Ba8Ta7MoO16N8 (space group P4mm, No. 99) was studied in HSE06, where its theoretical band gap equals 1.97 eV.

Within r2SCAN, the (311) surface of MgHfCo4 (space group F-43m) is found to have a surface energy of 2.21 J/m2.

Within G0W0 with spin-orbit coupling, LuBi7Sb8O32 (space group C2, No. 5) is found to have a theoretical band gap of 4.57 eV.

Zn2SnS4 (space group I-42m, No. 121) was studied in HSE06, where its net moment equals 0.00 μB/atom.

An Al interstitial in Zr3GaC (space group Cmcm, No. 63) was studied in r2SCAN, where its change of the cell's net moment with one Al atom added equals 0.00 μB.

Within r2SCAN+U, BaCaMoF7 (space group P21/c) is found to have a volume of 15.1 Å³/atom.

Within r2SCANh, In7SbSi8O28 (space group C2) is found to have a theoretical band gap with spin-orbit coupling of 3.34 eV, a density of 5.03 g/cm³ and an energy above competing phases of 22 meV/atom.

Within r2SCAN, copper magnesium tin selenide (space group Pmn21, No. 31) is found to have an electronic permittivity by r2SCAN of 9.81.

Within r2SCAN+rVV10, Sc4C2Cl5 (space group C2/m, No. 12) is found to have an elongation of the equilibrium shape of 2.06, a flatness of the equilibrium shape of 1.216, a share of the equilibrium shape on its main form of face of 42 %, a mean surface energy of the equilibrium shape of 0.44 J/m², a formation energy of a 5 nm particle of -1.767 eV per atom and a sphericity of the equilibrium shape of 0.79.

Within r2SCAN, the Ti2Ni (331) surface (space group Fd-3m, No. 227) is found to have a surface energy of 2.24 J/m2.

Within r2SCAN+rVV10, the (201) surface of LiGe3Te4 (space group Cmmm) is found to have a work function of 4.96 eV.

Within r2SCAN+rVV10, LaTiSb3 (space group Pbcm, No. 57) is found to have a volume of 26.6 Å³/atom.

A F interstitial in beta-strontium aluminate (space group P63, No. 173) was studied in the study of a defect (r2SCAN, against HSE06's band edges), where its defect's formation energy in mid-gap, under the growth that favours it equals 0.94 eV and its mid-gap cost of interstitial F from its element equals -3.05 eV.

Ba3Al3N5 (space group P-1, No. 2) was studied in derived from HSE06, and from the study of doping limits (r2SCAN, against HSE06's band edges), where its span between the two doping limits equals 1.84 eV.

CuCd2AlTe4 (space group Pmn21, No. 31) was studied in r2SCAN+rVV10, where its net moment equals 0.00 μB/atom.

Within r2SCAN, an isolated Y impurity in niobium subcarbide (space group P-3m1, No. 164) is found to have a heat of solution of Y of 1.39 eV, a heat of solution of Y at saturation of 1.39 eV and a change of volume by one atom of Y of 7.3 Å³.

Within r2SCAN, LaPd12 (space group I4/mmm, No. 139) is found to have a density of 10.91 g/cm³, an energy above competing phases of 27 meV/atom, a cohesive energy of 4.33 eV/atom and a states at Fermi level of 1.31 per eV per atom.

Sc6SbSe5 (space group C2/m, No. 12) was studied in r2SCAN, where its energy of formation equals -1.68 eV/atom.

Within r2SCAN, the In5Ge (110) surface (space group Cmmm, No. 65) (remark: perhaps lowered by a distortion) is found to have a surface energy of 0.39 J/m2.

Within r2SCAN, AgCd2GaSe2S2 (space group Cm, No. 8) is found to have an electronic permittivity by r2SCAN of 6.95.

ordered Sb2Te2.5Se0.5 (space group Cm, No. 8) was studied in r2SCAN+rVV10, where its net moment equals 0.00 μB/atom.

SmAgZnP2 (space group P3m1, No. 156) was studied in HSE06 with spin-orbit coupling where it matters, at 300 K (remark: without spin-orbit coupling), where its density-of-states mass of the holes in HSE06 equals 0.50 mₑ.

HoFeSi3 (space group I4mm, No. 107) was studied in r2SCAN, where its volume equals 15.5 Å³/atom.

Within r2SCAN, Pr24Mg7In (space group P4/mmm, No. 123) (remark: 4f moments left out) is found to have a net moment of 0.00 μB/atom.